{"formula": "Ca3Pd2AsP2", "sg": "Cmcm, orthorhombic", "case": "(001) slab", "xc": "RPBE", "remark": "on the CaPd side of (001), next to Pd", "ETS for H2 dissociation in RPBE [eV]": -0.01}
{"formula": "Ni2AsTe2", "sg": "P6_3/mmc, hexagonal", "case": "(0001) slab", "xc": "RPBE", "remark": "on (0001), next to Ni and Te", "ETS for H2 dissociation in RPBE [eV]": 2.07, "dissociative chemisorption energy of H2 with fragments on neighbouring sites at the RPBE level [eV]": 2.03}